First-principles data

Compound & Space group & Case & Method & Remark & Result \\
\hline
gaseous TeMePh & - & name: methyl(phenyl)tellurium & B2GP-PLYP-D3(BJ)//ωB97X-D3(BJ) & not checked against measurements; the ion is at best metastable & adiabatic electron affinity (the anion is in loosely held pieces) 0.02 eV; anion vertical detachment energy (the anion is in loosely held pieces) 2.14 eV \\
Ir(111) surface with a 1/4 ML (2×2) oxygen overlayer in fcc hollow sites & - & Ru atom (in C7H9Ru; bonded to 5 C, and to O and 3 Ir of the surface) of the adsorbed product of the step Ru(EtCp)2 → Ru(EtCp)* + EtCp*, 0.98 nm⁻² coverage & r2SCAN ΔSCF on r2SCAN+rVV10 geometries & its lab check passed, but had no case like this; its calibration, in a metal, may not carry over; the product may have lower forms; less sure for a transition metal in a compound & core-level Ru 3d5/2 binding energy (from the Fermi level, calibrated to one measured line) 279.98 eV \\
hexagonal GaN (P63mc) in which Al substitutes for 1.39% of the Ga (dopant concentration 6.1×10²⁰ cm⁻³) & - & neutral dopants in a periodic supercell, undoped r2SCAN lattice parameters, without SOC & LAK on r2SCAN geometries & not checked against measurements & shift of the valence band edge on doping (aligned at the host's cores) -0.011 eV; spectral weight kept by the valence band edge 99 %; share of the valence band edge on Al 0.1 %; shift of the conduction band edge on doping (aligned at the host's cores) 0.013 eV; spectral weight kept by the conduction band edge 100 %; share of the conduction band edge on Al 0.3 % \\
m-HfO2 & - & substitutional tungsten on the hafnium site complexed with substitutional silicon on the hafnium site, charge +1, spin 1/2, about C1 symmetry, nucleus: O with 1 W at 1.99 Å and 2 Hf at 2.10 to 2.14 Å, 1.99 Å from the atom with the most spin & r2SCAN on HSE06 geometries & in a test radical the isotropic part was over 25% off the all-electron value & isotropic ¹⁷O hyperfine coupling a -2.62 MHz; axial ¹⁷O hyperfine coupling b (A∥ = a + 2b) -5.43 MHz \\
ordered Hf0.5Zr0.5O2 & Pc & hydrogen interstitial complexed with substitutional gallium on the hafnium site, polar orthorhombic phase, Hf and Zr in alternate (001) planes, charge -1, spin 1/2, about C1 symmetry, nucleus: Ga with 3 O at 1.87 to 1.99 Å and 1 H at 1.90 Å, part of the defect and with the most spin & PBEsol on HSE06 geometries & this charge is never the stable one; the isotropic part lacks core polarization & isotropic ⁶⁹Ga hyperfine coupling a 4351 MHz; axial ⁶⁹Ga hyperfine coupling b (A∥ = a + 2b) 65.3 MHz \\
gaseous RhOI2 & - & name: diiodooxorhodium & G0W0@ωB97X-D3(BJ)//ωB97X-D3(BJ) & not checked against measurements & binding energy of occupied level 19 (counted from the highest, with levels of like energy grouped) 21.4 eV; binding energy of occupied level 20 (counted from the highest, with levels of like energy grouped) 29.2 eV; binding energy of occupied level 21 (counted from the highest, with levels of like energy grouped) 30.3 eV \\
cubic Co1 Si2 & Fm-3m & fluorite, sheared on the (111) plane in the [11-2] direction, all other stresses relaxed to zero & r2SCAN & past the first instability in r2SCAN & distance between the Si-Si neighbours that the load stretches most (at 21% shear strain) 2.995 Å; distance between the Si-Si neighbours that the load stretches most (at 24.5% shear strain) 3.112 Å; distance between the Si-Si neighbours that the load stretches most (at 28% shear strain) 3.230 Å; distance between the Si-Si neighbours that the load stretches most (at 31.5% shear strain) 3.349 Å; distance between the Si-Si neighbours that the load stretches most (at 33.2% shear strain) 3.407 Å; distance between the Si-Si neighbours that the load stretches most (at 35% shear strain) 3.467 Å \\
oxidation of SiH2(SiH3)-SiH3 (a cluster analogue of silicon) at its Si-Si linkage by H2O2 plus HCl in aqueous media & - & 3 extra explicit H2O, preassociated etchant at 1 mol/L, concerted oxidation & LC-ωPBE-D3(BJ)/SMD//B3LYP-D4 & this method missed its lab check & Gibbs energy of the transition state relative to the separated reactants (2 Si-O bonds form, Si-Si breaks, O-O breaks and 2 H transfers, 25 °C) 150.2 kJ/mol \\
amorphous In-Ga-Zn oxide (In:Ga:Zn = 1:1:2) & - & Ga atom (bonded to 4 O; 3.89 Å from the defect) (the lower in coupling of 2 such) at an O vacancy holding one H (charge +1; as H on metal; the missing O was bonded to 1 In and 2 Zn; nearest metals Zn at 1.9 Å, Zn at 1.9 Å, In at 2.8 Å, Ga at 3.2 Å and Ga at 3.4 Å) & HSE06 on r2SCAN geometries & such values missed their lab check; a learned potential made the glass; the sign means little, as η is near 1 & quadrupole coupling C_Q of ⁷¹Ga -19.1 MHz \\
Al1 N1 & - & aluminum-site vacancy complexed with substitutional yttrium on the aluminum site, charge 0, spin 3/2, about Cs symmetry, nucleus: Al with 4 N at 1.87 to 1.88 Å, 1.88 Å from the atom with the most spin, mean of 2 alike & DD-PBE0 on HSE06 geometries & - & net spin on the atom (in its Voronoi cell) 0.001 electrons \\
clean β-Ga2O3(010) surface & - & surface O atom (bonded to 2 Ga, and to Zr of the adsorbate; 0.1 Å below the adsorbate-free surface's top heavy atom; one of 2 alike) beside reacted ZrCl4 (split into Cl3Zr (on Ga and O) and Cl (on Ga)), 0.73 nm⁻² coverage & PBEsol ΔSCF on r2SCAN+rVV10 geometries & its lab check passed, but had no case like this; the surface is metastable, as it has a lower form; other products may be lower & core-level O 1s binding energy (from the vacuum level of the adsorbate-free surface, calibrated to one measured line) 536.11 eV; core-level O 1s binding-energy shift (relative to the substrate's own line) -0.31 eV \\
CoAl & Pm-3m & antisite disorder, long-range order parameter 0.00, where 1 is ordered and 0 random, begun with parallel moments & PBEsol & the lattice partly rebuilt itself on relaxing; a cell changed shape, which a film might not allow & shortest distance from Al to the nearest Al 2.45 Å; shortest distance from Al to the nearest Co 2.24 Å; shortest distance from Co to the nearest Co 2.24 Å \\
aqueous cleavage of the Si-O bond of Si(NH2)2(OH)-OSiH3 (a cluster model of silicon oxynitride) by HO2⁻ (keeping its O-O bond) & - & 3 additional explicit H₂O, etchant at 1 mol L⁻¹, associative reaction path & LC-ωPBE-D3(BJ)/SMD//B3LYP-D4 & this method missed its lab check & Gibbs energy of the third intermediate relative to the separated reactants (adduct, 25 °C) 13.0 kJ/mol; Gibbs energy of the fourth transition state relative to the separated reactants (Si-O breaks, 25 °C) 51.5 kJ/mol; Gibbs energy of the product complex relative to the separated reactants (25 °C) 15.2 kJ/mol \\
hexagonal N1 Ta1 & P-6m2 & vacancy-assisted sodium migration, Ta-substitutional, in a pair with V_Ta, rich limits at Δμi = 0 or zero vacancy formation energy, whichever is reached first, without other compounds & PBEsol on r2SCAN geometries & the same calculation in r2SCAN missed its lab check; a structure wasn't relaxed in its final electronic state; diffusion in real samples may be far faster & activation energy of diffusion with equilibrium vacancies (Ta-rich) 5.88 eV; activation energy of diffusion with equilibrium vacancies (N-rich) 3.22 eV \\
Si & - & iron interstitial complexed with substitutional aluminum, net spin moment: 4 μB for charge +1, 3 μB for charge 0 & HSE06 & such energies were too low in their lab check & vertical emission energy if radiative (electron capture at charge +1) 0.86 eV; vertical photoionization energy (electron release from charge 0) 1.06 eV; vertical emission energy if radiative (hole capture at charge 0) 0.08 eV; vertical photoionization energy (hole release from charge +1) 0.28 eV \\
Ta & Im-3m & Sc migration by the vacancy mechanism, on Ta's site, paired with a vacancy of Ta & PBEsol on r2SCAN geometries & the same calculation in r2SCAN missed its lab check on differences between solutes & activation energy of diffusion with equilibrium vacancies 3.54 eV; activation energy of diffusion at a fixed vacancy concentration 0.26 eV \\
metal-ferroelectric-metal stack of (001)-oriented P4mm BaTiO3 and Pt(001) electrodes at zero bias & - & 17 cation planes thick, ending in BaO, fcc Pt strained to fit the film, abrupt single-domain model, with Ca in place of all the outermost cations at its top interface, polarized away from the top interface, reached by spontaneous reversal from the opposite polarity & LDA on r2SCAN+rVV10 geometries & the same calculation in HSE06 missed its lab check & electron barrier (interface that the polarization points away from) 0.73 eV; electron barrier (interface that the polarization points toward) 0.87 eV; hole barrier (interface that the polarization points away from) 1.06 eV; hole barrier (interface that the polarization points toward) 0.92 eV \\
solution-phase (water) hydrolytic cleavage of Ge-H in cluster GeH2(SiH3)-H representing SiGe, under acid with H3O⁺ & - & reactants plus 3 explicit H2O, etchant conc. 1 M, direct non-adduct route & LC-ωPBE-D3(BJ)/SMD//B3LYP-D4 & this method missed its lab check; ωB97M-V's barriers for Ge and SiGe are far above those from measured etch rates & Gibbs energy barrier at 25 °C (largest rise from the reactants or any minimum reached first) 154.2 kJ/mol; log10 of the Eyring rate per bond in s⁻¹ (25 °C, 1 mol/L of etchant) -14.2 \\
polar orthorhombic (Pca21) ZrO2 with Ga on 6.25% of the cation sites and compensating vacancies on 1.56% of the O sites & - & clamped to the polar phase's (111) plane at +1% biaxial strain, in its own lowest orientation, one quasi-random Zr30Ga2O63 cell & r2SCAN+rVV10 & not checked against measurements & energy relative to the polar Pca21 film 0.0 meV per formula unit \\
bare hexagonal La2O3(0001) & - & Mo atom (bonded to 6 F, and to O of the surface) of intact adsorbed MoF6, coverage 0.83 per nm² & r2SCAN ΔSCF on r2SCAN+rVV10 geometries & not checked against measurements; partly dissociated, with a bond stretched by over 18%; at best metastable, as a reacted form is lower; a bond of the surface opens; less sure for a transition metal in a compound & initial-state part of the Mo 3d5/2 shift (relative to Mo bonded to 6 F in gaseous MoF6) -2.76 eV \\
Ga1 N1 & - & substitutional phosphorus on the nitrogen site complexed with substitutional beryllium on the gallium site, charge +1, C1 symmetry, local vibrational mode: the 3rd highest of 8, mainly a stretch of P-Be, in a phonon gap & r2SCAN & its lab check passed, but had no case like this & harmonic wavenumber 515 cm-1 \\
GaF3(01-12) + 1 GaF3 unit & - & reaction Ga(C2H5)* + F* + Zn(C2H5)2(g) → Ga(C2H5)2* + ZnF(C2H5)(g) at the added Ga atom (originally bonded to 6 F), 2.01 nm² surface cell & ωB97M-V//r2SCAN+rVV10 & not checked against measurements & reaction energy of the ligand's uptake -0.05 eV \\
MoTe2 (2H polytype, P63/mmc) containing 2.6×10²⁰ Re atoms per cm³ on 2% of its Mo lattice sites & - & bulk, neutral dopants in a periodic supercell, pristine r2SCAN+rVV10 lattice constants, C2v site symmetry, SOC neglected & r2SCAN on r2SCAN+rVV10 geometries & not checked against measurements; another form is close in energy, and other methods may prefer it & magnetic moment per dopant 1 μB; magnetic moment on Re 0.48 μB; magnetic moment on Re's neighbors 0.01 μB \\
the reaction SiCl3N(CH3)2* → N(CH3)2* + SiCl3* on Si-terminated HfSi(210) (axes b < c < a) & - & - & optB88-vdW//rev-vdW-DF2 & not checked against measurements & reaction energy (each species adsorbed separately) -1.27 eV \\
reaction Ru(EtCp)(dmpd)* + O* → Ru(CH3C(CH2)CHC(CH2)CH2)(EtCp)* + OH* on Ru(10-15) & - & dmpd: 2,4-dimethylpentadienyl & harmonic transition-state theory on rev-vdW-DF2 & this method missed its lab check on barriers; an adsorbate's ring lies on the surface, and has nearly left its metal; the barrier may be far too high, as the path may not begin at the reactant's lowest pose & log10 of the backward rate constant in s⁻¹ (300 °C, per site at unit coverages) -10.2 \\
non-crystalline Ga-Zn oxide of metal composition Ga:Zn = 1:5 & - & O atom (bonded to 1 Ga and 2 Zn; 3.00 Å from the defect) at an O vacancy with one H 2.3 Å away (charge -1; as H on metal; the missing O was bonded to 1 Ga and 3 Zn; the metals nearest to the vacant site are Zn at 1.3 Å, Ga at 1.5 Å, Zn at 2.0 Å, Zn at 2.4 Å and Zn at 3.5 Å) & HSE06 on r2SCAN geometries & such values missed their lab check; a learned potential made the glass; metals trap two of the electrons, and in HSE06 such forms are almost never as stable as charge +1 & quadrupole coupling C_Q of ¹⁷O 3.96 MHz \\
Ge vacancy near the interface of pseudomorphic Ge on Si(001) & - & d = 8.0 Å into Ge from interface 1, 4 bonded Ge neighbours & HSE06 & one site in one model & net spin moment (charge state -1) 1 μB; shortest distance across the vacancy, Ge-Ge (charge state -1) 2.79 Å; largest Hirshfeld spin of one atom, on Ge (charge state -1) 0.15 μB \\
non-crystalline Ga-Zn oxide of metal composition Ga:Zn = 2:1 & - & Zn atom (bonded to 4 O; 2.70 Å from the defect) at an O vacancy holding two H (charge +2; as one H on metal and a hydroxyl; the missing O was bonded to 2 Ga and 1 Zn; nearest metals Zn at 1.7 Å, Ga at 1.8 Å, Ga at 3.1 Å, Ga at 3.3 Å and Ga at 3.3 Å) & LAK on r2SCAN geometries & such values missed their lab check; a learned potential made the glass; includes a lasting rearrangement of the glass; the sign means little, as η is near 1 & quadrupole coupling C_Q of ⁶⁷Zn 27.9 MHz \\
gas-phase abstraction Pt(CH3)2(cod) + O → Pt(cyclo[CH2CH2CHCHCH2CHCHCH])(CH3)2 + OH & - & cod: 1,5-cyclooctadiene & ωB97X-D3(BJ) & - & activation entropy at 298 K and 1 bar (from separated reactants, triplet path) -124.3 J/(mol K); zero-point contribution to the activation enthalpy (from separated reactants, triplet path) -10.3 kJ/mol \\
non-crystalline In-Zn oxide of metal composition In:Zn = 1:2 & - & In atom (with a share of the trapped electrons; neighbours O at 2.15, 2.21, 2.28, 2.31 and 2.34 Å; nearest metal Zn at 2.74 Å; 1.95 Å from the defect) at an O vacancy (charge 0; the missing O was bonded to 3 In and 2 Zn; nearest metals Zn at 1.6 Å, In at 1.9 Å, In at 2.4 Å, Zn at 2.4 Å and In at 2.7 Å) & HSE06 ΔSCF on r2SCAN geometries & not checked against measurements; a learned potential made the glass; includes a lasting rearrangement of the glass & core-level In 3d binding-energy shift (relative to its element's mean in the defect-free film) -0.55 eV \\
Pmc21 MgZnO2 doped with 2.6×10^21 cm^-3 Ce on Mg sites (12.5% substitution) & - & chemically ordered alloy, periodic neutral impurities, r2SCAN lattice of the undoped host, spin-orbit coupling neglected & TASK on r2SCAN geometries & not checked against measurements & spectral weight kept by the unfolded band (at the Fermi surface) 69 %; share of the band on Ce (at the Fermi surface) 30 %; share of the band on the replaced atom before doping (at the Fermi surface) 0.8 % \\
amorphous In-Ga oxide (In:Ga = 2:1) & - & O atom (bonded to 4 In; 3.48 Å from the defect) at interstitial H (charge -1; as H on metal; nearest metals In at 1.8 Å, In at 1.9 Å, In at 2.9 Å, In at 3.0 Å and Ga at 3.7 Å) & r2SCAN & not checked against measurements; a learned potential made the glass; usually not the lowest form at this charge; without the cell's charged background, about 0.2 eV higher per unit of positive charge; with the core hole its sign may differ & initial-state O 1s binding-energy shift (relative to its element's mean in the defect-free film) 0.01 eV; initial-state O 1s binding-energy shift (relative to the same atom without the defect) 0.00 eV \\